Calculated properties

tetragonal Ta5SeS in P4/nmm, (001) facet
functional: r2SCAN+D4
E_vac − EF: 3.80 eV

tetragonal Ni2GaSi3 in P42/mcm, interstitial hydrogen (H_{i})
functional: r2SCAN
difference in total cell magnetic moment (with minus without one interstitial H atom): 0.00 Bohr magnetons

tetragonal ordered In0.25Ga0.5Al0.25As in I-42m
functional: HSE06
calculated minimum vertical gap between the valence and conduction bands: 1.41 eV
calculated Eg (with SOC): 1.29 eV

orthorhombic CdInBr3 in Pnma
functional: r2SCAN
calculated minimum vertical gap between the valence and conduction bands: 2.63 eV